compound & case & functional & remark & initial-state O 1s core-level shift (CLS) from the mean O binding energy in the defect-free film [eV] & initial-state oxygen 1s core-electron binding energy minus that of the same atom without the defect [eV] \\
\hline
In-Ga-O in the amorphous phase (In:Ga at. ratio 2:1) & O atom (bonded to 2 In and 1 Ga; 3.80 Å from the defect) at an O vacancy holding one H (charge +1; as H on metal; the missing O was bonded to 2 In and 1 Ga; nearest metals Ga at 1.9 Å, In at 2.1 Å, In at 2.2 Å, In at 3.4 Å and In at 3.6 Å) & r²SCAN & not checked against measurements; a learned potential made the glass; without the cell's charged background, about 0.2 eV higher per unit of positive charge; with the core hole its sign may differ & -0.43 & 0.02 \\